r2SCAN+rVV10 gives the band of the Si-O stretch of OH bonded to In and Si (mixed with the motion of the slab's own bonds; one mode per cell) at the reacting site before the step In-O-H* + HfCl4 → In-O-HfCl3* + HCl (earlier: InMe3 binds at O-H and loses Me as CH4, then H2O replaces the grafted group's Me with OH, releasing CH4 (twice)) on α-cristobalite SiO2(101) with a single-silanol density of 4.9 nm⁻² (1.6 nm² supercell) (remark: such values missed their lab check in r2SCAN+rVV10) a ν̃_harm of 819 1/cm.